Simulation summary

Li3Mn3VS8 (R-3m, #166) by r2SCAN => magnetic moment per atom 0.9 μB/atom